## cubic SrMg(110) grown on A15 Nb₃Au(110)
r2SCAN+rVV10 results
ideal work of separation: 2.27 J/m^2
minimum atom–atom distance between film and substrate: 2.95 angstrom
ΔΦ (SrMg relative to Nb₃Au): -1.29 eV

## cubic TaN(100) grown on cubic HfPdSn(100)
r2SCAN+rVV10 results
remark: this method failed a lab check: work of separation
ideal work of separation: 2.03 J/m^2

## Pm-3m PbTiO3(110) on I-42d CuInS2(110)
r2SCAN+rVV10 results
ideal work of separation: 1.22 J/m^2
minimum atom–atom distance between film and substrate: 2.20 angstrom
interface dipole potential: -1.17 eV

## L12 ScRh₃(110) on a B3 BeTe(110) substrate
r2SCAN+rVV10 with HSE06 band edges results
remark: this method failed a lab check: a barrier's change between two metals on one substrate
electron injection barrier: 1.19 eV
hole injection barrier: 1.20 eV

## 1T-PtTe₂(0001) on a TiO₂(101) [I4₁/amd] substrate
r2SCAN+rVV10 with HSE06 band edges results
remark: this method failed a lab check: a barrier's change between two metals on one substrate
electron injection barrier: 0.24 eV
hole injection barrier: 3.35 eV

## PdSn4 on 6H-SiC(0001)
r2SCAN with HSE06 band edges results
remark: this method failed its lab check
electron injection barrier: 1.14 eV
hole injection barrier: 1.77 eV

## InGaP₂(001)/Ta₃Sn interface
r²SCAN results
interfacial energy σ: 0.34 J/m^2

## sodalite-type Ca₄Al₆O₁₃(100)/cubic RuTe₂(100) heterojunction
r2SCAN+rVV10 with HSE06 band edges results
E_v(Ca₄Al₆O₁₃) - E_v(RuTe₂): -1.71 eV
E_c(Ca₄Al₆O₁₃) - E_c(RuTe₂): 3.18 eV

## interface of InₓGa₁₋ₓSb (x = 0.8125) with InSb grown on InSb(001)
HSE06 + spin-orbit coupling results
remark: a layer has next to no gap
E_c(InSb) - E_c(In₀.₈₁₂₅Ga₀.₁₈₇₅Sb): 0.059 eV
E_v(In₀.₈₁₂₅Ga₀.₁₈₇₅Sb) - E_v(InSb): 0.052 eV
calculated band gap E_g of In₀.₈₁₂₅Ga₀.₁₈₇₅Sb: -0.034 eV
calculated band gap E_g of InSb: 0.077 eV

## interface of AlₓGa₁₋ₓAs (x = 0.9375) with InₓGa₁₋ₓP (x = 0.6875) grown on GaAs(001)
HSE06 + spin-orbit coupling results
E_c(In₀.₆₈₇₅Ga₀.₃₁₂₅P) - E_c(Al₀.₉₃₇₅Ga₀.₀₆₂₅As): -0.194 eV
E_v(Al₀.₉₃₇₅Ga₀.₀₆₂₅As) - E_v(In₀.₆₈₇₅Ga₀.₃₁₂₅P): -0.104 eV
calculated band gap E_g of Al₀.₉₃₇₅Ga₀.₀₆₂₅As: 1.968 eV
calculated band gap E_g of In₀.₆₈₇₅Ga₀.₃₁₂₅P: 1.670 eV

## Fmmm Rb2P3(001) on F-43m AgI(100)
r2SCAN+rVV10 with HSE06 band edges results
E_v(Rb₂P₃) - E_v(AgI): 1.71 eV
E_c(Rb₂P₃) - E_c(AgI): 0.79 eV

## orthorhombic Cu₂GeTe₃(010) on a hexagonal CdS(11-20) substrate
r2SCAN+rVV10 with HSE06 band edges results
remark: this method failed a lab check: a barrier's change between two metals on one substrate
electron injection barrier: 0.40 eV
hole injection barrier: 1.79 eV